When cubic perovskite BaRuO3 (Pm-3m) is calculated with LDA, the mean density of states in a window of roughly ±0.2 eV centred on EF is 0.804 states/eV per atom, the spin polarization near EF is 2.75 % and the largest local magnetic moment (spin contribution) is 0.600 μ_B.
When Ti4CN3 (Pm-3m) (at 2.5 GPa) is calculated with PBEsol, the min. optical phonon freq. at Γ (imag. as negative) is 282.1 cm-1.
When SnPtS2Se2 (P2/m) is calculated with PBE+D3(BJ), the lattice parameter a is 5.421 Å, the unit-cell parameter b is 3.735 Å, the lattice constant c is 6.407 Å, the ρ is 6.860 g/cm3, the mean distance to the closest neighbouring atom is 2.479 Å and the angle between the a and c axes of the conventional cell is 91.07 °.
When SrAuSi3 (I4mm) is calculated with PBE+SOC, the mean density of states in a window of roughly ±0.2 eV centred on EF is 0.244 states/eV per atom.
We ran r²SCAN on matlockite (PbFCl) and found that its static dielectric constant ε0 is 44.9.
When HfZrO4 (P-4m2) (+1% uniaxial strain along [110]) is calculated with PBE, the atomic volume is 11.5 Å3/atom.
We ran PBEsol on a two-dimensional crystal of MoSeTe (+2% biaxial strain in its plane) and found that its mean distance to the closest neighbouring atom is 2.600 Å, its thickness excluding van der Waals radii is 3.423 Å, its min. Te–1NN distance is 2.707 Å and its maximum distance from Te to its first-shell neighbors is 2.707 Å.
We ran PET-OMAD-S (machine-learned potential) on Y10Ge3Si3 (P-62m) (-0.75% uniaxial strain along [0001]) and found that its strain energy per atom is 0.409 meV per atom and its uniaxial stress σ (positive in tension) is -0.715 GPa.
We ran HSE06 on BaSnO3 (Cmmm) (on the lattice of PbSnO3) and found that its calculated VBM–CBM gap is 2.43 eV. As measured, BaSnO3 (cubic perovskite, Pm-3m) has a band gap of 2.99 eV (single crystal, 298 K, indirect, melt-grown, undoped, optical absorption).
We ran HSE06@PBE on KNa2PS4 (I-42m) and found that its calculated direct band gap is 3.771 eV.
When a two-dimensional crystal of TiSe2 (-1% biaxial strain in its plane) is calculated with GFN1-xTB (tight binding), the calculated VBM–CBM gap is 0.00 eV.
When Chevrel phase Mo6CaS8 (-1.6% uniaxial strain along [0001]) is calculated with PBEsol, the mean strain normal to the load axis is 0.623 %.